DFT results

Formula  Symmetry  Method  Result
SnPt2S2Se4  C2  optB86b-vdW  harmonic mean of the directional hole effective masses 0.669 m_e
tetragonal LaZrPb  P4/nmm  HSE06  volume per atom 29.8 Å^3/atom